Computed values

[HSE06] ordered In0.25Al0.75P in P-43m, cubic, Zr_{Al} defect, ordered phase of the alloy: distance from the Zr atom to its nearest neighbour, P (charge +1) = 2.50 Å, displacement of the Zr atom from the lattice site (charge +1) = 0.02 Å, distance from the Zr atom to its nearest neighbour, P (charge 0) = 2.54 Å, displacement of the Zr atom from the lattice site (charge 0) = 0.01 Å